MgZn3S4 (P-43m, no. 215) was studied in MACE-MPA-0 (machine-learned potential), where its mixing energy relative to ZnS and MgS in the F-43m structure equals 8.825 meV/atom.